- CuAl$_2$Se$_3$I (space group Cm): v2-sregTM theoretical band gap 1.45 eV